Na3Y3TcO8 (R-3m) by HSE06 hybrid DFT → theoretical smallest valence-to-conduction band separation at the same k-point 3.71 eV
hexagonal MnBaSi3O9 (P-6c2) by r2SCAN+U → theoretical smallest valence-to-conduction band separation at the same k-point 2.85 eV
triclinic TiFeLu2O6 (P-1) by HSE06 hybrid DFT → theoretical smallest valence-to-conduction band separation at the same k-point 2.58 eV
monoclinic Mo2CoCsO8 (C2/m) by HSE06 hybrid DFT → theoretical smallest valence-to-conduction band separation at the same k-point 3.94 eV, theoretical Eg (with SOC) 3.91 eV
monoclinic TaCr3Ag2S8 (P2/m) by HSE06 hybrid DFT → theoretical smallest valence-to-conduction band separation at the same k-point 1.38 eV, theoretical Eg (with SOC) 1.35 eV
orthorhombic K3SmB2O6 (Pnma) by HSE06 hybrid DFT (remark: 4f levels left out) → theoretical smallest valence-to-conduction band separation at the same k-point 5.15 eV
orthorhombic CaV2O9P2 (Pnma) by HSE06 hybrid DFT → theoretical smallest valence-to-conduction band separation at the same k-point 2.43 eV
monoclinic Tm2PmCs3S6 (C2/m) by r2SCAN+rVV10 (remark: 4f levels left out) → theoretical smallest valence-to-conduction band separation at the same k-point 2.71 eV
K2PaOsO6 (Fm-3m) by r2SCAN meta-GGA → theoretical smallest valence-to-conduction band separation at the same k-point 1.05 eV, theoretical Eg (with SOC) 0.50 eV
trigonal TlGeIrO6 (P-31c) by HSE06 hybrid DFT → theoretical smallest valence-to-conduction band separation at the same k-point 0.26 eV
rhombohedral HgMg4S5 (R3m) by GW (G₀W₀@r2SCAN) → theoretical smallest valence-to-conduction band separation at the same k-point 2.69 eV, quasiparticle renormalization factor Z at the VBM 0.76, spectral weight of the quasiparticle peak at the CBM 0.80, theoretical Eg (with SOC) 2.66 eV, theoretical minimum vertical band gap in the presence of SOC 2.66 eV
triclinic TaLu3O7 (P-1) by GW (G₀W₀@r2SCAN) → theoretical smallest valence-to-conduction band separation at the same k-point 5.76 eV, quasiparticle renormalization factor Z at the VBM 0.78, spectral weight of the quasiparticle peak at the CBM 0.81, theoretical Eg (with SOC) 5.57 eV, theoretical minimum vertical band gap in the presence of SOC 5.57 eV
monoclinic Cs4HBrCl2 (P2/m) by HSE06 hybrid DFT → theoretical smallest valence-to-conduction band separation at the same k-point 4.38 eV, theoretical Eg (with SOC) 4.30 eV
monoclinic dipotassium heptafluoroniobate (P2_1/c) by HSE06 hybrid DFT → theoretical smallest valence-to-conduction band separation at the same k-point 6.95 eV, theoretical Eg (with SOC) 6.94 eV
rhombohedral RhLiNa2Cl6 (R3) by HSE06 hybrid DFT → theoretical smallest valence-to-conduction band separation at the same k-point 3.70 eV, theoretical Eg (with SOC) 3.66 eV
Ba4Pd2PtO10 (P21/c) by HSE06 hybrid DFT → theoretical smallest valence-to-conduction band separation at the same k-point 2.34 eV, theoretical Eg (with SOC) 2.27 eV, theoretical minimum vertical band gap in the presence of SOC 2.27 eV
monoclinic Zn2K2Te2S (C2/m) by HSE06 hybrid DFT → theoretical smallest valence-to-conduction band separation at the same k-point 2.67 eV, theoretical Eg (with SOC) 2.29 eV, theoretical minimum vertical band gap in the presence of SOC 2.57 eV
PbCd2CoF8 (P2/m) by HSE06 hybrid DFT → theoretical smallest valence-to-conduction band separation at the same k-point 4.64 eV, theoretical Eg (with SOC) 4.47 eV
LiCe2ScS5 (Cmc21) by HSE06 hybrid DFT → theoretical smallest valence-to-conduction band separation at the same k-point 1.61 eV
rhombohedral NpTlNa2Cl6 (R3) by HSE06 hybrid DFT → theoretical smallest valence-to-conduction band separation at the same k-point 3.84 eV
trigonal GeIBr (P3m1) by HSE06 hybrid DFT → theoretical smallest valence-to-conduction band separation at the same k-point 2.84 eV, theoretical Eg (with SOC) 2.64 eV, theoretical minimum vertical band gap in the presence of SOC 2.69 eV
monoclinic CeTlRb2Cl6 (P2_1/c) by HSE06 hybrid DFT → theoretical smallest valence-to-conduction band separation at the same k-point 4.78 eV
orthorhombic germylpotassium (Pnma) by HSE06 hybrid DFT → theoretical smallest valence-to-conduction band separation at the same k-point 3.74 eV, theoretical Eg (with SOC) 3.73 eV
monoclinic SnPuK2Br8 (P2/m) by HSE06 hybrid DFT → theoretical smallest valence-to-conduction band separation at the same k-point 0.16 eV
hexagonal AgRbBrF (P-6m2) by HSE06 hybrid DFT → theoretical smallest valence-to-conduction band separation at the same k-point 3.20 eV, theoretical Eg (with SOC) 2.75 eV
trigonal CdMgYbP2 (P3m1) by HSE06 hybrid DFT → theoretical smallest valence-to-conduction band separation at the same k-point 1.47 eV, theoretical Eg (with SOC) 0.93 eV, theoretical minimum vertical band gap in the presence of SOC 1.15 eV
triclinic US4Cl (P-1) by HSE06 hybrid DFT → theoretical smallest valence-to-conduction band separation at the same k-point 1.78 eV
tetragonal Cu2BiRbF8 (I422) by HSE06 hybrid DFT → theoretical smallest valence-to-conduction band separation at the same k-point 4.93 eV, theoretical Eg (with SOC) 4.61 eV
CoV5O12 (P1) by HSE06 hybrid DFT → theoretical smallest valence-to-conduction band separation at the same k-point 1.01 eV
YInVCl6 (P-31c) by r2SCAN+U+rVV10 → theoretical smallest valence-to-conduction band separation at the same k-point 3.05 eV
cubic ThNiF6 (Fm-3m) by HSE06 hybrid DFT → theoretical smallest valence-to-conduction band separation at the same k-point 6.66 eV, theoretical Eg (with SOC) 6.62 eV
monoclinic SbHSF10 (P2_1/c) by r2SCAN+rVV10 → theoretical smallest valence-to-conduction band separation at the same k-point 6.05 eV, theoretical Eg (with SOC) 6.05 eV